| Compound | Space group | System | Method | Remark | Result | expt. |
|---|---|---|---|---|---|---|
| Ag$_2$GeS$_3$ | Cmc2$_1$, orthorhombic | (310) surface plane | r2SCAN+rVV10 | perhaps lowered by a distortion | surface energy per unit area 0.45 J/m² | - |
| MgCdTeSe | R3m | - | r2SCAN+rVV10 | - | formation enthalpy -0.92 eV per atom | - |
| Sc$_2$HfN$_3$ | P$\bar{3}$m1, trigonal | - | DFT-PBEsol | - | crystallographic density D$_x$ 7.66 g/cm³; energy relative to competing phases 12 meV/atom; Fermi-level density of states 0.17 per eV per atom | - |
| CoSi26C27 | F-43m | - | DFT-r2SCAN | - | magnetization M 0.09 Bohr magnetons per atom | - |
| Ba$_3$SnN | P6$_3$/mmc, hexagonal | - | DFT-r2SCAN | - | mean atomic volume 34.7 A^3/atom | - |
| Pd$_5$B$_2$ | C2/c, monoclinic | (100) surface plane | RPA, on RPBE's structures | - | hydrogen adsorption energy in the random phase approximation -0.17 eV; ΔE$_{ads}$ of CO at the RPA level -0.99 eV; atomic hydrogen adsorption energy minus CO adsorption energy within the random-phase approximation (RPA) 0.82 eV | - |
| Sr$_2$HgZn$_2$(PO$_4$)$_2$(TeO$_3$)$_2$ | P2$_1$/c, monoclinic | - | r2SCAN+rVV10 | - | magnetization M 0.00 Bohr magnetons per atom | - |
| Ta$_4$Nb$_5$W$_2$ | P$\bar{1}$, triclinic | - | DFT-r2SCAN | - | formation enthalpy -0.02 eV per atom | - |
| HfSiO4 | I41/amd | gap: HSE06, wavelength: 193, thickness: 500 | r2SCAN with independent particles and HSE06's gap | - | spread in the absorption edge across light polarizations 0.00 eV; optical absorption coefficient α at 193 nm 0.00 per μm; photovoltaic efficiency limit for an absorber thickness of 500 nm 0.0 %; electronic contribution to the relative permittivity at the independent-particle level 3.46; Abbe's number 62.3 | HfSiO4 (phase not stated): electronic permittivity 3.8 |
| ScInO3 | R3c | - | DFT-HSE06 | - | calculated minimum direct band gap 4.49 eV; crystallographic density D$_x$ 5.67 g/cm³; energy relative to competing phases 49 meV/atom | - |
| La$_3$Cu$_4$Sb$_4$ | Immm, orthorhombic | (001) surface plane | DFT-r2SCAN | - | surface energy per unit area 0.56 J/m² | - |
| HgZn$_2$S$_3$ | Cc, monoclinic | - | r2SCAN+rVV10 | - | formation enthalpy -0.71 eV per atom | - |
| In$_6$MoO$_{12}$ | R$\bar{3}$, rhombohedral | F interstitial defect (F$_{i}$) | r2SCAN, against HSE06's band edges | - | donor level below the CBM 1.77 eV; acceptor ionization energy 1.90 eV; deepest defect energy level (above the VBM or below the CBM, whichever is closer) 1.77 eV | - |
| scotlandite (PbSO$_3$) | - | - | DFT-HSE06 | - | formation enthalpy -1.28 eV per atom | PbSO3 (phase not stated): formation enthalpy -669.9 kJ/mol, or -1.389 eV/atom (298 K) |
| Ta44MnB90 | C2/m | - | DFT-PBEsol | the magnetic order is undecided | largest atomic magnetic moment 2.83 Bohr magnetons; spontaneous magnetization 0.03 T; magnitude of the spin polarisation of the Fermi-level density of states 1 % | - |
| Zn$_2$SnSiN$_4$ | Pc, monoclinic | - | r2SCAN+rVV10 | - | mean atomic volume 11.7 A^3/atom | - |
| Ag$_2$SnSe$_3$ | Cc, monoclinic | (111) surface plane | r2SCAN+rVV10 | perhaps lowered by a distortion | surface energy per unit area 0.46 J/m² | - |
| NbN | Fm$\bar{3}$m, cubic | (100) surface plane | r2SCAN+rVV10 | - | workfunction 3.09 eV | NbN (Fm-3m): work function 4.72 eV (MOCVD film, few at.% C and O) |
| LiMg2Ga | Fm-3m | (110) surface | DFT-r2SCAN | on (110), next to Ga, Li and Mg | dissociative adsorption barrier of gas-phase H$_2$ (r2SCAN) 0.748 eV; r2SCAN dissociative adsorption energy of H$_2$ (adjacent fragments) -0.32 eV; r2SCAN saddle-point energy for H$_2$ dissociation 0.75 eV | - |
| Cd$_{31}$CrO$_{16}$Te$_{16}$ | C2, monoclinic | - | DFT-r2SCAN | - | crystallographic density D$_x$ 6.41 g/cm³; energy relative to competing phases 162 meV/atom; cohesive energy of the solid 2.64 eV per atom; Fermi-level density of states 0.05 per eV per atom | - |
| Hf$_2$Ti$_3$Ge$_4$ | Pnma, orthorhombic | (120) surface plane | DFT-r2SCAN | - | surface energy per unit area 1.96 J/m² | - |
| ScRhO$_3$ | Pnma, orthorhombic | - | DFT-r2SCAN | - | crystallographic density D$_x$ 6.27 g/cm³; energy relative to competing phases 22 meV/atom; cohesive energy of the solid 5.95 eV per atom | - |
| ErFe4Ge2 | Pnnm, no. 58 | - | DFT-r2SCAN | - | mean atomic volume 14.8 A^3/atom | - |
| CuMg5O6 | C2/m | (10-1) surface | DFT-r2SCAN | on (10−1), next to Cu and O | r2SCAN H$_2$* dissociation barrier 0.97 eV; dissociative adsorption barrier of gas-phase H$_2$ (r2SCAN) 0.902 eV; r2SCAN dissociative adsorption energy of H$_2$ (adjacent fragments) 0.53 eV; r2SCAN saddle-point energy for H$_2$ dissociation 0.90 eV | - |
| Cu$_4$In$_3$AlSe$_8$ | P1, triclinic | - | r2SCAN+rVV10 | - | area fraction of the dominant facet family in the Wulff shape 12 %; particle sphericity from the Wulff construction 0.924 | - |
| SnGeTe3 | P21/c | - | DFT-r2SCAN | - | modulus of elasticity in shear 11 GPa; Young's modulus 26 GPa | - |
| LaNdTe$_3$ | Pnma, orthorhombic | - | r2SCAN+rVV10 | - | formation enthalpy -1.81 eV per atom | - |
| Sc2MoO6 | P321 | - | r2SCAN+U | - | crystallographic density D$_x$ 4.47 g/cm³; energy relative to competing phases 30 meV/atom | - |
| LiCd2InS4 | Cm | - | DFT-HSE06 | - | calculated minimum direct band gap 2.34 eV; calculated band gap including spin-orbit coupling 2.33 eV | - |
| RbBiO2 | C2/c | (010) surface | the study of adsorption in HSE06+D4 (starting from r2SCAN+rVV10's structures) | - | CO adsorption energy (HSE06+D4) -0.61 eV | - |
| Mg$_2$ZnS$_3$ | Cmc2$_1$, orthorhombic | - | DFT-HSE06 | - | calculated E$_{gap}$ 4.23 eV | - |
| CaY$_2$O$_4$ | Fd$\bar{3}$m, cubic | - | DFT-r2SCAN | - | total (electronic + ionic) dielectric constant 12.6 | - |